Within LDA, In2Ga2NAs3 (Pm) (-0.5% biaxial strain parallel to (100)) is found to have a strain energy of 0.517 meV atom⁻¹ and a half-trace of the in-plane stress tensor (compression negative) of -0.776 GPa. ordered W0.5Mo0.5 (Cmmm) (+1% biaxial strain parallel to (001)) was studied in PBE, where its strain energy equals 4.402 meV atom⁻¹ and its half-trace of the in-plane stress tensor (compression negative) equals 4.371 GPa.